DFT results

N2(ads) on F-precovered Ru(0001) with an F areal density of 11.8 × 10^14 cm⁻² (surface cell area 1.02 nm²) was studied in rev-vdW-DF2, where its Bader charge on the adsorbate (net) equals -0.01 e, its ΔΦ_ads equals 0.03 eV and its highest unscaled harmonic adsorbate frequency ω_max equals 2251 cm⁻¹.
Within r2SCAN+rVV10, HfCp(NMe2)3 adsorbed on Si(100)-(2×1), with one Cl on each dimer atom (not dissociated, surface concentration 0.85E14 cm-2) (remark: the gap nearly closes, so it's sensitive to the cell and method) is found to have a Bader charge on the adsorbate (net, positive for electron loss) of 0.05 e and a shift in the local vacuum level above the surface upon adsorption of -0.18 eV.
Within rev-vdW-DF2, MoCl4 adsorbed on Mo(110) precovered with 3.6 C2H5 per nm² (1.12 nm² cell) (remark: it may split as it lands) is found to have a Bader charge on the adsorbate (net) of -1.57 e, a ΔΦ_ads of 1.07 eV and a highest unscaled harmonic adsorbate frequency ω_max of 306 cm⁻¹.
NbCl5 adsorbed on α-cristobalite SiO2(101) with 2.4 OSiMe3 and 2.4 OH per nm² (coverage 0.61 per nm², intact) was studied in r2SCAN+rVV10 (remark: distant slab atoms move, so it may depend on the cell's size; one of several forms of this termination), where its Bader charge on the adsorbate (net, positive for electron loss) equals -0.05 e and its shift in the local vacuum level above the surface upon adsorption equals 0.37 eV.
atomic O on acac-precovered Ir(111) (3.1 acac/nm²) (1.61 nm² cell, acac: acetylacetonate) was studied in rev-vdW-DF2 (remark: the layer rearranges into a lower form than its reference; the search may have missed a lower arrangement of the layer), where its Bader charge on the adsorbate (net) equals -0.80 e, its ΔΦ_ads equals 0.01 eV and its highest unscaled harmonic adsorbate frequency ω_max equals 502 cm⁻¹.
NBN adsorbed on the Rh(111) surface was studied in rev-vdW-DF2, where its Bader charge on the adsorbate (net) equals -0.94 e, its work function change upon adsorption at one adsorbate per 1.01 nm² equals 0.00 eV and its highest unscaled harmonic adsorbate frequency ω_max equals 1355 cm⁻¹.
InCl3 adsorbate on a clean TiO2(101) substrate (anatase phase) (not dissociated, surface concentration 0.86E14 cm-2) was studied in r2SCAN+rVV10, where its Bader charge on the adsorbate (net, positive for electron loss) equals -0.01 e and its shift in the local vacuum level above the surface upon adsorption equals 0.53 eV.
NH2 on an otherwise clean Cu(100) surface (not dissociated, surface concentration 0.99E14 cm-2) was studied in r2SCAN+rVV10, where its Bader charge on the adsorbate (net, positive for electron loss) equals -0.45 e, its change in work function on adsorption (ΔΦ) equals -0.31 eV and its modulus of the adsorbate's Hirshfeld-projected spin magnetic moment equals 0.00 μ_B.
Within rev-vdW-DF2, the Mo2N(001) slab (β phase, Mo/N termination) with CH3NCH adsorbed is found to have a Bader charge on the adsorbate (net) of -0.96 e, a work function change upon adsorption at one adsorbate per 1.08 nm² of -0.21 eV and a highest unscaled harmonic adsorbate frequency ω_max of 3013 cm⁻¹.
TiN(111) with 1 ML O on the next N sites, H on 1/3 of the O, and adsorbed CO (not dissociated, surface concentration 1.08E14 cm-2) was studied in r2SCAN+rVV10 (remark: an idealized termination), where its Bader charge on the adsorbate (net, positive for electron loss) equals 0.00 e and its change in work function on adsorption (ΔΦ) equals 0.04 eV.
SiMe3(OH) adsorbed on amorphous Al2O3 with 7.2 OH per nm² (not dissociated, surface concentration 0.90E14 cm-2) was studied in r2SCAN+rVV10 (remark: one small patch, and a learned potential made the glass; the surface is metastable, as it has a lower form), where its Bader charge on the adsorbate (net, positive for electron loss) equals 0.02 e and its shift in the local vacuum level above the surface upon adsorption equals -0.83 eV.